## 1T-HfTe2 (P-3m1), neutral Hf vacancy, 27-atom cell
r2SCAN+D3(BJ) results
mean density of states in a window of roughly ±0.4 eV centred on EF: 0.363 states/eV per atom

## LaYPd₂ (P4/mmm), point defect Pt_Pd, on 1 of 16 sublattice sites
optB88-vdW results
mean density of states in a window of roughly ±0.4 eV centred on EF: 0.821 states/eV per atom